Computed values

Calculations on a Ba substitutional on Hf paired with a Ti substitutional on Hf in monoclinic hafnium(IV) oxide (charge -3, spin 1/2, about C1 symmetry, nucleus: Ti with 6 O at 1.83 to 2.24 Å, part of the defect and with the most spin) with hybrid DFT (HSE06) (remark: transition-metal guests' couplings missed their lab check; the orbital term is left out, and may be large) yield an axial ⁴⁷Ti hyperfine coupling b (A∥ = a + 2b) of 17.7 MHz. With r2SCAN on HSE06 geometries, we obtain for a Ti substitutional on Mg paired with an interstitial H atom in magnesium monoxide in Fm-3m (charge -1, spin 1, about C3v symmetry, nucleus: Ti with 1 H at 1.69 Å and 6 O at 2.23 to 2.25 Å, part of the defect and with the most spin) (remark: transition-metal guests' couplings missed their lab check; the orbital term is left out, and may be large; in a test radical the isotropic part was over 25% off the all-electron value) an axial ⁴⁷Ti hyperfine coupling b (A∥ = a + 2b) of 3.84 MHz. Calculations on a Ti substitutional on Al paired with an Y substitutional on Al in wurtzite aluminium nitride in P6_3mc (charge -1, spin 1, about Cs symmetry, nucleus: Ti with 5 N at 2.04 to 2.69 Å, part of the defect and with the most spin) with PBEsol on HSE06 geometries (remark: transition-metal guests' couplings missed their lab check; the orbital term is left out, and may be large) yield an axial ⁴⁷Ti hyperfine coupling b (A∥ = a + 2b) of -4.94 MHz. With PBEsol on HSE06 geometries, we obtain for a Pd substitutional on Ti in rutile titanium(IV) oxide (charge -2, spin 1, about D2h symmetry, nucleus: Ti with 6 O at 1.86 to 2.00 Å, 3.57 Å from the atom with the most spin, mean of 4 alike) (remark: hardly checked against measurements for such a metal; the orbital term is left out, and may be large) an axial ⁴⁷Ti hyperfine coupling b (A∥ = a + 2b) of 0.47 MHz.